Q: What does rev-vdW-DF2 give for the band of the Si-O stretch of OH bonded to Si (mixed with the motion of the slab's own bonds; bend of OH bonded to Si; 5 modes per cell) at the reacting site before the step O-Hf(C5H5)(OH)2* + H2O → O-Hf(OH)3* + CpH (earlier: HfCp(NMe2)3 binds at O-H and loses NMe2 as HNMe2, then H2O replaces the grafted group's NMe2 with OH, releasing HNMe2 (twice)) on α-cristobalite SiO2(101) with 4.9 single silanols per nm² (1.6 nm² cell) (remark: not checked against measurements)?
A: The infrared intensity (per cell, field normal to the surface) is 250 km/mol.

Q: What does PBEsol give for the band of the scissor of SiH2 bonded to two O (one mode per cell) at the reacting site after the step O-H* + O-SiH2(NHtBu)* → (O)2SiH2* + tBuNH2 (earlier: SiH2(NHtBu)2 binds at O-H and loses NHtBu as tBuNH2) on amorphous InGaZnO4 slab bearing 6.9 OH per square nanometer of surface (1.2 nm² cell) (remark: not checked against measurements; one small patch, and a learned potential made the glass; the product may have lower forms)?
A: The infrared intensity (per cell, field normal to the surface) is 69 km/mol.

Q: What does rev-vdW-DF2 give for the band of the N-H stretch of NH bonded to two Mo and N (one mode per cell) at the reacting site after the step N2H4 → NHNH2* + H* (N2H4 dissociates at a bond to H) on bare Mo(110) (1.1 nm² cell) (remark: not checked against measurements; the product may have lower forms)?
A: The infrared intensity (per cell, field normal to the surface) is 1.0 km/mol.

Q: What does PBEsol give for the band of the Ge-C stretch of CH3 bonded to Ge (mixed with the twist of GeH2 bonded to C and Si; 2 modes per cell) at the reacting site after the step GeH3CH3(g) → GeH2CH3* + H* (at the two atoms of one dimer (bare Si and bare Si)) on clean Si(001)-2×1 (2.4 nm² cell) (remark: not checked against measurements; the product may have lower forms)?
A: The infrared intensity (per cell, field normal to the surface) is 12 km/mol.